First-principles data

Q: What does DFT (LDA) give for ordered Sr0.5Ca0.5Co2GaB in C2?
A: The calculated band gap is 0.0 eV.

Q: What does DFT (r2SCAN) give for the Ag_Fe defect in tetragonal Fe2B in I4/mcm (1/16 substitution)?
A: The DOS near EF (about ±0.4 eV) is 0.424 states/eV per atom, the spin polarisation near the Fermi level is -42.34 %, the total magnetic moment per cell is 34.89 μB and the highest spin magnetic moment among all atomic sites is 2.626 μB.